Au2O3 [Fdd2], temperature: 300; hybrid DFT (HSE06); HSE06 BTE lattice thermal conductivity κ_L in the best-conducting direction at room temperature: 61.62 W/m·K; isotropic average of κ_l at room temperature in the absence of isotopic disorder (HSE06 Boltzmann transport calculation): 44.18 W/m·K; Γ_4ph/Γ_total of heat-carrying modes (300 K, BTE, HSE06): 4.4 %; phonon MFP at 50% of cumulative κ_L at room temperature from the HSE06 Boltzmann transport equation: 154.8 nm; aa component of the lattice thermal conductivity tensor at room temperature (phonon Boltzmann equation, DFT-HSE06): 61.62 W/m·K; HSE06-BTE κ_l ∥ b at room temperature: 47.60 W/m·K
zinc-blende ZnS [F-43m]; hybrid DFT (HSE06); HSE06 BTE lattice thermal conductivity κ_L in the best-conducting direction at room temperature: 35.43 W/m·K
Li2InAlTe4 [I-4, No. 82]; hybrid DFT (HSE06); HSE06 BTE lattice thermal conductivity κ_L in the best-conducting direction at room temperature: 6.48 W/m·K
YSc(BO3)2 [R-3, No. 148]; hybrid DFT (HSE06); HSE06 BTE lattice thermal conductivity κ_L in the best-conducting direction at room temperature: 10.14 W/m·K
CdInSbTe [R3m, No. 160], temperature: 300; hybrid DFT (HSE06); HSE06 BTE lattice thermal conductivity κ_L in the best-conducting direction at room temperature: 6.72 W/m·K; isotropic average of κ_l at room temperature in the absence of isotopic disorder (HSE06 Boltzmann transport calculation): 6.61 W/m·K; Γ_4ph/Γ_total of heat-carrying modes (300 K, BTE, HSE06): 18.6 %; phonon MFP at 50% of cumulative κ_L at room temperature from the HSE06 Boltzmann transport equation: 138.6 nm; aa component of the lattice thermal conductivity tensor at room temperature (phonon Boltzmann equation, DFT-HSE06): 6.72 W/m·K; HSE06-BTE κ_l ∥ b at room temperature: 6.72 W/m·K
CaNb2O6 [Pbcn, No. 60], temperature: 300; hybrid DFT (HSE06); HSE06 BTE lattice thermal conductivity κ_L in the best-conducting direction at room temperature: 5.58 W/m·K; isotropic average of κ_l at room temperature in the absence of isotopic disorder (HSE06 Boltzmann transport calculation): 3.82 W/m·K; Γ_4ph/Γ_total of heat-carrying modes (300 K, BTE, HSE06): 6.7 %; phonon MFP at 50% of cumulative κ_L at room temperature from the HSE06 Boltzmann transport equation: 18.3 nm; aa component of the lattice thermal conductivity tensor at room temperature (phonon Boltzmann equation, DFT-HSE06): 2.93 W/m·K; HSE06-BTE κ_l ∥ b at room temperature: 2.86 W/m·K
CaAl4O7 [C2/c, No. 15], temperature: 300; hybrid DFT (HSE06); HSE06 BTE lattice thermal conductivity κ_L in the best-conducting direction at room temperature: 12.23 W/m·K; isotropic average of κ_l at room temperature in the absence of isotopic disorder (HSE06 Boltzmann transport calculation): 9.77 W/m·K; Γ_4ph/Γ_total of heat-carrying modes (300 K, BTE, HSE06): 6.9 %; phonon MFP at 50% of cumulative κ_L at room temperature from the HSE06 Boltzmann transport equation: 41.6 nm; aa component of the lattice thermal conductivity tensor at room temperature (phonon Boltzmann equation, DFT-HSE06): 8.90 W/m·K; HSE06-BTE κ_l ∥ b at room temperature: 8.10 W/m·K
CuHg2GaS4 [I-4]; hybrid DFT (HSE06); HSE06 BTE lattice thermal conductivity κ_L in the best-conducting direction at room temperature: 1.47 W/m·K
Ge2Te3 [P-1], temperature: 300, grain: 20; HSE06+D3; HSE06 BTE lattice thermal conductivity κ_L in the best-conducting direction at room temperature: 1.62 W/m·K; isotropic average of κ_l at room temperature in the absence of isotopic disorder (HSE06 Boltzmann transport calculation): 1.13 W/m·K; Γ_4ph/Γ_total of heat-carrying modes (300 K, BTE, HSE06): 10.7 %; phonon MFP at 50% of cumulative κ_L at room temperature from the HSE06 Boltzmann transport equation: 11.4 nm; aa component of the lattice thermal conductivity tensor at room temperature (phonon Boltzmann equation, DFT-HSE06): 1.07 W/m·K; HSE06-BTE κ_l ∥ b at room temperature: 1.61 W/m·K
TlCuF6 [R-3, No. 148], temperature: 300; hybrid DFT (HSE06) (remark: without scattering by spins); HSE06 BTE lattice thermal conductivity κ_L in the best-conducting direction at room temperature: 5.38 W/m·K; isotropic average of κ_l at room temperature in the absence of isotopic disorder (HSE06 Boltzmann transport calculation): 4.25 W/m·K; aa component of the lattice thermal conductivity tensor at room temperature (phonon Boltzmann equation, DFT-HSE06): 3.69 W/m·K; HSE06-BTE κ_l ∥ b at room temperature: 3.69 W/m·K; κ_L,c (300 K, BTE, HSE06): 5.38 W/m·K
Rb2Sc4O7 [P-31m, No. 162]; hybrid DFT (HSE06); HSE06 BTE lattice thermal conductivity κ_L in the best-conducting direction at room temperature: 3.12 W/m·K
B6P [R-3m], temperature: 300, grain: 100; hybrid DFT (HSE06); HSE06 BTE lattice thermal conductivity κ_L in the best-conducting direction at room temperature: 229.01 W/m·K; isotropic average of κ_l at room temperature in the absence of isotopic disorder (HSE06 Boltzmann transport calculation): 251.15 W/m·K; Γ_4ph/Γ_total of heat-carrying modes (300 K, BTE, HSE06): 1.0 %; phonon MFP at 50% of cumulative κ_L at room temperature from the HSE06 Boltzmann transport equation: 599.9 nm; aa component of the lattice thermal conductivity tensor at room temperature (phonon Boltzmann equation, DFT-HSE06): 229.01 W/m·K; HSE06-BTE κ_l ∥ b at room temperature: 229.01 W/m·K; vs expt.: thermal conductivity 0.38 W/(cm K) (rhombohedral)